First-principles data

Formula & Space group & System & Method & Remark & Result \\
\hline
K$_2$Al$_2$As$_2$O & P$\bar{1}$ & - & HSE06 & doubtful & electron effective mass 0.32 electron masses \\
Ba$_2$ZnNAs & P2$_1$/m & - & PBEsol+U & - & theoretical widest gap near the Fermi level 0.742 eV; theoretical gap between filled and empty levels 0.742 eV \\
Ti3VC2N2 & P4/mmm & Sn substituting for V, 1 in 4 & r²SCAN+SOC & - & substitution energy 5.49 eV \\
V$_2$TiO$_5$ (001) surface & Cmcm & 14.6 Å film & r2SCAN & - & surface energy 1.19 J/m² \\
Ta2Ti5WMo4 & I4/mmm & - & EAM (force field) & - & elastic Debye temperature 368.4 K \\
TeS2 & C2 & - & rVV10 & - & shear modulus (Hill average) 12.75 GPa; Young's modulus (Hill average) 32.28 GPa; Poisson's ratio (Hill average) 0.266; longitudinal speed of sound in a polycrystal 3.181 km/s; transverse speed of sound in a polycrystal 1.797 km/s; elastic Debye temperature 198.6 K \\
delta-Pd$_2$Al$_3$ & - & - & LDA & doubtful: it includes the strain energy of another functional's geometry & formation energy -0.82 eV per atom \\
CdZn$_3$Se$_2$Te$_2$ (11$\bar{2}$0) surface & R3m & 8.4 Å film & PBEsol & - & surface energy 0.31 J/m² \\
CoCu$_7$Pd & Imm2 & - & MACE-MPA-0 (machine-learned potential) & - & formation energy 0.04 eV per atom \\
CaAuZn$_3$ & Cmcm & - & PBEsol & - & lowest optical phonon at the zone centre (negative if imaginary) 41.73 cm⁻¹ \\
In$_2$Al$_5$P$_4$Sb$_3$ & Cm & neutral antisite P on the Sb sublattice (PSb) (next to 3 Al and 1 In), 70-atom cell, from the pure elements & HSE06 & doubtful: it includes the strain energy of another functional's geometry & formation energy -0.69 eV \\
Ti$_3$MoN$_4$ & C2/m & - & r2SCAN & - & theoretical band gap 0.00 eV \\